Calculated properties

Q: What does DFT-HSE06 give for GaBiTeO₆ [P312, no. 149]?
A: The formation energy from the elements is -1.40 eV/atom.

Q: What does Stillinger-Weber (force field) give for Zn₂Cd₃Se₃Te₂ [Cm, no. 8] (-0.75% uniaxial strain along [100])?
A: The atomic volume is 27.8 Å^3/atom.

Task: estimate the TASK result for Zn₂PbMg₃S₆ [P1, no. 1].
Answer: computed Eg 3.02 eV

Task: estimate the PBEsol+D3(BJ)-ATM+SOC result for U2Mo [I4/mmm].
Answer: formation energy from the elements 0.07 eV/atom

Task: estimate the DFT (LDA) result for AlAgYLa [P4mm, no. 99].
Answer: mean density of states in a window of roughly ±0.2 eV centred on EF 0.789 states/eV per atom and mean magnitude of the group velocity on the Fermi surface 2.904 10⁵ m/s

Task: estimate the DFT-r2SCAN result for ordered Si₂.₅Sn₁.₅C [Cm, no. 8] (+1% uniaxial strain along [010]) (remark: doubtful: the k-mesh, or the interpolation on it, may be too coarse).
Answer: energy difference ΔE with respect to the unstrained lattice 0.478 meV per atom and uniaxial stress (+ tensile, − compressive) -0.220 GPa

Q: What does DFT-PBEsol give for InAu₂AsSe₄ [I-4, no. 82]?
A: The formation energy from the elements is -0.02 eV/atom.

Q: What does rev-vdW-DF2 give for Sn₂Te₃ [R-3m, no. 166] (+2.4% biaxial strain in the (0001) plane) (remark: doubtful)?
A: The energy difference ΔE with respect to the unstrained lattice is 3.277 meV per atom.

Q: What does DFT-PBEsol give for Co5Al4Pb [P4/mmm]?
A: The crystallographic density Dx is 8.191 g/cm^3, the average nearest-neighbour interatomic distance is 2.490 angstrom, the a-axis lattice constant is 2.874 angstrom, the c-axis length is 14.96 angstrom and the average distance from the Pb site to its 8 nearest neighbors is 2.788 angstrom.

Q: What does AM05 give for SnMg₃Se₂Te₂ [P4/mmm, no. 123] (remark: doubtful: it includes the strain energy of another functional's geometry)?
A: The formation energy from the elements is -0.80 eV/atom.

Task: estimate the DFT-HSE06 result for CuAlTe2 [I-42d] (-1.5% biaxial strain in the (001) plane).
Answer: electron effective mass 0.15 m₀

Q: What does DFT-r2SCAN give for Tl₄BaSb₂ [C2/m, no. 12] (remark: doubtful: it includes the strain energy of another functional's geometry)?
A: The formation energy from the elements is -0.30 eV/atom.

Task: estimate the DFT-r2SCAN result for V₂Mo₂C₃ [R3m, no. 160] (at 12 GPa).
Answer: a-axis lattice constant 2.930 angstrom, c-axis length 28.55 angstrom, crystallographic density Dx 7.739 g/cm^3, average nearest-neighbour interatomic distance 2.056 angstrom, minimum first-shell distance around V 1.991 angstrom and longest V–X distance (X = first-shell neighbor) 2.079 angstrom

Task: estimate the PET-MAD-S 1.6+D3(BJ) (machine-learned potential) result for Zn₃MgS₃Te [P3m1, no. 156] (remark: without LO-TO splitting).
Answer: ω_max(Γ) 393 1/cm

Task: estimate the OFR2 result for Hf6NO [P-3].
Answer: mean density of states in a window of roughly ±0.4 eV centred on EF 0.523 states/eV per atom

Task: estimate the TM result for ZnCo₂RuSc₄ [R-3m, no. 166].
Answer: mean density of states in a window of roughly ±0.2 eV centred on EF 0.589 states/eV per atom